First-principles data

With r2SCAN+U+rVV10, we obtain for Na2V3Br8 (R-3m) an E_f of -1.36 eV atom⁻¹.
Calculations on IrPd2In4 (I4/mmm) with r2SCAN (remark: metallic, and in good metals electrons carry most of the heat) yield a ratio of bulk to shear moduli (K/G) of 4.08, a speed of sound (longitudinal) of 3.99 km s⁻¹, a transverse speed of sound of 1.72 km s⁻¹, an average sound velocity of 1.94 km s⁻¹, a θ_Debye of 216 K and a minimum lattice thermal conductivity of 0.58 W m⁻¹ K⁻¹.